DFT results

low-density amorphous structure of InGaZnO₄ at 4.75 grams per cubic centimetre, Zn atom (bonded to 3 O; to 4 O without the defect; 2.56 Å from the defect) at an O vacancy (charge 0; the missing O was bonded to 1 In and 2 Zn; nearest metals In at 2.0 Å, Zn at 2.2 Å, Zn at 2.6 Å, Ga at 3.1 Å and Ga at 3.3 Å) | LAK on r2SCAN geometries (remark: such values missed their lab check; a learned potential made the glass; includes a lasting rearrangement of the glass) | ⁶⁷Zn quadrupole coupling constant (C_Q) 47.4 MHz